Calculated properties

Li2BaP2O7 [C2/c] was studied in HSE06 hybrid DFT, where its computed electronic band gap equals 7.43 eV.
Within HSE06 hybrid DFT, Sr2ZnSi2O7 [P-42_1m] is found to have a computed electronic band gap of 5.81 eV.
Bi2O3(SeO4) [P1] was studied in HSE06 hybrid DFT, where its computed electronic band gap equals 1.66 eV.
RuBi4Cl2 [I4/m] was studied in HSE06 hybrid DFT, where its computed electronic band gap equals 1.12 eV.
Ni2PdPtSi2 [P4mm] was studied in HSE06 hybrid DFT, where its computed electronic band gap equals 0.00 eV.
AcCo4O8 [C2/m] was studied in HSE06 hybrid DFT, where its computed electronic band gap equals 2.29 eV.
Within HSE06 hybrid DFT, C13H10CrO5S [P-1] is found to have a computed electronic band gap of 2.69 eV.
Within HSE06 hybrid DFT, LiWF6 [P-1] is found to have a computed electronic band gap of 2.03 eV.
Within HSE06 hybrid DFT, Ba5TeS4 [C2/m] is found to have a computed electronic band gap of 2.50 eV.
Cs3La2SmS6 [C2/m] was studied in r2SCAN+rVV10 (remark: 4f levels left out), where its computed electronic band gap equals 2.65 eV.
GdPd5As [P4/mmm] was studied in HSE06 hybrid DFT, where its computed electronic band gap equals 0.00 eV.
Within HSE06 hybrid DFT, C12H13NO3 [P2_1] is found to have a computed electronic band gap of 4.27 eV.
FeAu2 [C2/m] was studied in HSE06 hybrid DFT, where its computed electronic band gap equals 0.00 eV.
Within HSE06 hybrid DFT, Cs2LiCmI6 [Fm-3m] is found to have a computed electronic band gap of 3.98 eV.
Cd2URuO8 [Cmmm] was studied in HSE06 hybrid DFT, where its computed electronic band gap equals 0.97 eV.
BSe [R-3m] was studied in HSE06 hybrid DFT, where its computed electronic band gap equals 2.65 eV.
Within HSE06 hybrid DFT, Cs2PbF4 [I4/mmm] is found to have a computed electronic band gap of 4.53 eV.
RbAgCO3 [Ibca] was studied in HSE06 hybrid DFT, where its computed electronic band gap equals 3.87 eV.
Within HSE06 hybrid DFT, YCoFeO5 [P2_1/c] is found to have a computed electronic band gap of 1.91 eV.
Ag2HBr4 [P-1] was studied in HSE06 hybrid DFT, where its computed electronic band gap equals 0.00 eV.
Within HSE06 hybrid DFT, MnGa2Br6Cl2 [C2/m] is found to have a computed electronic band gap of 4.11 eV.
Within HSE06 hybrid DFT, C14H20O2 [P-1] is found to have a computed electronic band gap of 4.42 eV.
CsAg2I2Cl [Cmcm] was studied in r2SCAN+rVV10, where its computed electronic band gap equals 2.60 eV.
Within r2SCAN meta-GGA, YSc2AlC [P4/mmm] is found to have a computed electronic band gap of 0.00 eV.